Simulation summary

Al2Fe3 [Fdd2] (-0.8% equibiaxial strain in (010)) was studied in r²SCAN, where its spin polarisation near the Fermi level equals -47.35 % and its largest spin moment on one atom equals 2.474 μB. C2MgN2Se2 [P2_1/c] (at a pressure of 1.5 GPa) was studied in rVV10 (remark: doubtful), where its electron effective mass equals 1.49 electron masses.